Computed values

| Formula | Space group | Theory | Result |
|---|---|---|---|
| RbAs$_4$O$_6$At | P6/mmm | r2SCAN+rVV10 | mean atomic volume 19 Å³/atom |
| Sn$_2$Na$_2$KCl$_7$ | Imm2 | r2SCAN+rVV10 | electron DOS effective mass 1.2 m_0; effective conduction band density of states (300 K) 3.4e+19 cm⁻³; energy difference between the first and second conduction bands 0.15 eV; effective mass of holes 0.43 m_0; density of states effective mass of holes 1.1 m_0; effective DOS N$_v$ (T = 300 K) 2.7e+19 cm⁻³ |
| RuZn$_2$La$_3$Sr$_3$O$_{12}$ | Cm | r2SCAN | electron DOS effective mass 8.1 m_0; effective conduction band density of states (300 K) 5.8e+20 cm⁻³; splitting between the lowest CB and the next like-spin CB 0.02 eV; effective mass of holes 0.82 m_0; density of states effective mass of holes 1.9 m_0; effective DOS N$_v$ (T = 300 K) 6.4e+19 cm⁻³ |
| Mn$_2$La$_2$O$_3$Se$_2$ | I4/mmm | r2SCAN | magnitude of the Mn quadrupole coupling constant 64.9 MHz; maximum manganese nuclear quadrupole resonance (NQR) frequency 19.5 MHz; principal EFG component V$_{zz}$ at the Se site 1.47 ×10²¹ V/m²; EFG asymmetry (Se) 0.00 |